At the r²SCAN ΔSCF on r²SCAN+rVV10 geometries level, an O atom (in C3H11AlNO3; bonded to H and O; accepting an H bond from O) of the adsorbed product of the step O-AlH2(NMe3)* + O3 → O-AlH(NMe3)(OOOH)* (earlier: AlH3(NMe3) binds at O-H and loses H as H2) on (101) surface of α-cristobalite SiO2 with a single-silanol density of 4.9 nm⁻² (at a coverage of 0.61/nm²) (remark: not checked against measurements; the product may have lower forms) shows an initial-state O 1s CLS vs O bonded to O in O3(g) of -0.05 eV.

According to PBEsol ΔSCF on HSE06 geometries, an O atom (bonded to 2 Ga at 1.81 to 1.91 Å and 1 Zn at 1.94 Å; 2.7 Å from the defect's centre; 2.3 Å into the amorphous In3GaZn2O8 from the interface) at an O vacancy with added NH (charge +3; spin moment 1 μB; 1.0 Å into the amorphous In3GaZn2O8 from the interface) in a stack of a-Al2O3 on a-In3GaZn2O8 (remark: atoms' shifts narrowly missed their lab check; one small model of the interface; includes a wider rearrangement of the stack; atoms move off their sites) has a contribution of initial-state effects to the oxygen 1s XPS shift compared with the same atom without the defect of 0.45 eV and an O 1s chemical shift due to final-state effects, relative to the same atom in the defect-free system of -0.07 eV.

At the transition-state theory on r²SCAN+rVV10 level, the reaction Al-O + H2 → Al-H + H-O of one molecule with one Al-O bond in amorphous HfAl2O5 (at one 1.82 Å bond picked as typical, with the attacked Al bonded to 5 O, and the leaving O to 3 Al at angles of 98° and 132° to the bond) (remark: not checked against measurements; a learned potential made the glass; other bonds change too; may be several orders of magnitude too high; the search is unsure in glasses with a metal; the attacked bond doesn't fully break; no tunnelling or back reaction) shows a log10 of the rate constant in s⁻¹ from the pre-reaction complex at 25 °C of -10.5 and a log₁₀ k_eff (effective rate per bond in s⁻¹, equilibrium with 1 bar gas, 25 °C) of -38.7.

According to HSE06 ΔSCF on r²SCAN+rVV10 geometries, a surface Zr atom (bonded to 6 O, and to Cl of the adsorbate; 1.3 Å below the adsorbate-free surface's top heavy atom; one of 4 alike) beside reacted PCl3 (split into Cl2P (on O and Zr) and Cl (on Zr)) on bare monoclinic ZrO2(-111) (coverage 0.75 per nm²) (remark: its lab check passed, but had no case like this; other products may be lower; less sure for a transition metal in a compound) has a Zr 3d5/2 relative binding energy (substrate line set to zero) of 0.09 eV.

At the PW6B95-D3(BJ)//ωB97X-D3(BJ) level, the gas-phase addition MoO2(acac)2 + BH3 → MoH(O)(BH2O)(acac)2 (acac: acetylacetonate) (remark: not checked against measurements) shows an enthalpy of the singlet transition state for step 1 of 2 relative to the separated reactants at 298 K of -42.6 kJ mol⁻¹.

At the ωB97X-D3(BJ) level, gaseous In(NH2)F2 shows a permanent dipole moment of 3.79 D.

At the DFT (r2SCAN) level, the bound B–vacancy pair, with the vacancy on the Nb site, in Al3Nb (I4/mmm, no. 139) (B with 4 Al and 1 Nb neighbors, incl. vacancy formation, μ_B from B2H6 with H2 released, μ_Nb from pure Nb) (remark: not checked against measurements; a site further from the vacancy may bind it more) shows a heat of solution without zero-point correction of 4.82 eV and a heat of solution with zero-point correction of 4.47 eV.

According to binary-encounter-Bethe (BEB) theory on G0W0 levels//ωB97X-D3(BJ), gaseous LuBr2 (name: lutetium dibromide) (remark: not checked against measurements) has a σ_ion (total, electron impact, 8 eV) of 0.0986 Å², a σ_ion (total, electron impact, 10 eV) of 0.384 Å², a σ_ion (total, electron impact, 12 eV) of 1.33 Å², a σ_ion (total, electron impact, 15 eV) of 3.82 Å², a σ_ion (total, electron impact, 20 eV) of 7.04 Å² and a σ_ion (total, electron impact, 30 eV) of 10.7 Å².